First-principles data

orthorhombic AlF₇Sn [Imma] by r2SCAN meta-GGA → mass that the first step gives off as F2 6.8 %
monoclinic Al₃F₁₇Sn₂ [Cm] by r2SCAN meta-GGA → mass that the first step gives off as F2 5.9 %
rhombohedral F₆KMn [R3̄] by r2SCAN meta-GGA → mass that the first step gives off as F2 9.1 %
MnZrF8 [Cmmm] by r2SCAN meta-GGA → mass that the first step gives off as F2 6.4 %